Simulation summary

| formula | symmetry | case | theory | remark | result |
|---|---|---|---|---|---|
| CHNC* on Co(0001) | - | - | r2SCAN+rVV10//rev-vdW-DF2 | the same calculation in rev-vdW-DF2 missed its lab check | formation energy (against CH4(g), NH3(g) and H2(g)) 4.53 eV |
| CH2C(CH2)NCCH2/θ-CuAl2(001) (Al-terminated) | - | - | RPBE//rev-vdW-DF2 | the same calculation in rev-vdW-DF2 missed its lab check; the surface itself rearranges | formation energy (against CH4(g), NH3(g) and H2(g)) 6.34 eV |
| O-site vacancy in amorphous quaternary In–Ga–Zn–O, In:Ga:Zn = 3:1:2 | - | mean over 3 sites with 2 In + 1 Ga + 1 Zn around the O site, Fermi level at the conduction band minimum, against ½O2 | HSE06 hybrid DFT | a learned potential made the glass; not checked against measurements; some of its traps are shallow in r2SCAN, and may ionise in a larger cell | formation energy (charge 0) 3.18 eV |
| F on O's site in amorphous In-Ga-Zn oxide (In:Ga:Zn = 3:1:1) | - | at an O site originally bonded to Ga at 1.85 Å, Ga at 1.95 Å, In at 2.16 Å, Fermi level at the conduction band minimum, against ½F2 and ½O2 | HSE06 hybrid DFT | a learned potential made the glass; not checked against measurements; one site in one model | formation energy (charge +1) -2.07 eV; formation energy (charge -1) 1.04 eV |
| F interstitial in amorphous In-Ga-Zn-O (In:Ga:Zn = 5:1:6) | - | site where it relaxes to a fluoride ion in the -1 charge state, d(F–Zn) = 1.95, 2.05, 2.12 Å, E_F = E_C, μ_F = ½E(F2) | DD-PBE0 | a learned potential made the glass; not checked against measurements; one site in one model | formation energy (charge -1) -3.49 eV |
| tetragonal MoSi2 | I4/mmm | neutral Si vacancy, chemical potentials bounded by the elemental phases or spontaneous vacancy formation, competing compounds not considered | optB86b-vdW on r2SCAN geometries | not checked against measurements; may not be converged with the cell's size | formation energy (Mo-rich) 1.59 eV; formation energy (Si-rich) 2.27 eV |
| OSiO* on Mo(110) | - | - | RPBE//rev-vdW-DF2 | the same calculation in rev-vdW-DF2 missed its lab check | formation energy (against H2O(g), SiH4(g) and H2(g)) -2.03 eV |
| nitrogen-on-oxygen substitutional defect in InGaZnO4 (amorphous, 270 K/ps cooling) | - | site: O, original neighbors: Ga 1.87 Å, Ga 1.92 Å, In 2.18 Å, Zn 2.22 Å, Fermi level: CBM, reference states: ½N2 and ½O2 | DD-PBE0 | a learned potential made the glass; not checked against measurements, and a related check on crystals missed; a single hole may be bound too weakly; one site in one model; may include the glass's own relaxation | formation energy (charge 0) 4.86 eV |
| single F-for-O substitution in an amorphous oxide with cation composition In:Ga:Zn = 3:2:1 | - | O site with d(O–Zn) = 2.01 Å and d(O–In) = 2.04, 2.10 Å in the defect-free cell, ε_F at CBM, μ = ½E(F2) and ½E(O2) | r2SCAN meta-GGA | a learned potential made the glass; not checked against measurements; one site in one model | formation energy (charge +1) -1.73 eV |
| CH3CH2C(C)(O)CHCC* on Ru(10-15) | - | - | rev-vdW-DF2 | this method missed its lab check | formation energy (against CH4(g), H2O(g) and H2(g)) 5.54 eV |
| Ti(cyclo[CCHCHCHCH])Cp adsorbed on Al-terminated Al3Ti(110) | - | - | optB88-vdW//rev-vdW-DF2 | the same calculation in rev-vdW-DF2 missed its lab check | formation energy (against Ti(s), CH4(g) and H2(g)) 9.32 eV |
| F on O's site in amorphous In-Ga-Zn oxide (In:Ga:Zn = 2:1:3) | - | at an O site originally bonded to Ga at 1.89 Å, In at 2.09 Å, In at 2.19 Å, Fermi level at the conduction band minimum, against ½F2 and ½O2 | HSE06 hybrid DFT | a learned potential made the glass; not checked against measurements; one site in one model; may include the glass's own relaxation; includes a lasting rearrangement of the glass | formation energy (charge +1) -1.87 eV |
| Al(dmap)(CH3) adsorbed on Al/Ni-terminated NiAl(110) | - | dmap: 1-dimethylamino-2-propoxide | RPBE//rev-vdW-DF2 | the same calculation in rev-vdW-DF2 missed its lab check | formation energy (against Al(s), CH4(g), H2O(g), NH3(g) and H2(g)) 4.64 eV |
| interstitial F in amorphous In-Ga-Zn oxide (In:Ga:Zn = 5:1:3) | - | at a site where it rests at charge -1 as a fluoride ion, with F bonded to Ga at 2.01 Å, In at 2.24 Å, Zn at 2.44 Å, Fermi level at the conduction band minimum, against ½F2 | r2SCAN meta-GGA | a learned potential made the glass; not checked against measurements; one site in one model | formation energy (charge -1) -3.23 eV |
| chain-C6 adsorbed on Al-terminated RuAl(100) | - | chain-C6: a chain of bare carbon atoms | r2SCAN+rVV10//rev-vdW-DF2 | the same calculation in rev-vdW-DF2 missed its lab check | formation energy (against CH4(g) and H2(g)) 12.89 eV |
| BH* on Ni(111) | - | - | r2SCAN+rVV10//rev-vdW-DF2 | the same calculation in rev-vdW-DF2 missed its lab check | formation energy (against BH3(g) and H2(g)) -1.39 eV |